Calculated properties

TlHHfF6 (space group P1) by GGA-PBEsol (remark: doubtful) -> average volume per atom 18.2 A^3/atom
SnS2 (tin disulfide) (space group I-42d) by r²SCAN -> average volume per atom 28.9 A^3/atom